Within LAK + Boltzmann transport, thin melt-and-quench TaN overlayer on the (110) surface of CsCl-type RuAl (layer of 44 atoms per nm², mean of 2 samples, 101 Å² surface cell) (remark: the same calculation in r2SCAN missed its lab check on pure metals; a learned potential made the layer) is found to have a drift-momentum loss fraction 1 − p on electron scattering (specular = 0) of 0.661, a ⟨Δρ·d⟩ per surface, average over current directions, thick film of 7.23 μΩ cm nm, a surface-scattering contribution to the resistivity–thickness product per surface, thick-film limit, current along [001] of 3.23 μΩ cm nm and a surface-scattering contribution to the resistivity–thickness product per surface, thick-film limit, current along [1-10] of 11.24 μΩ cm nm.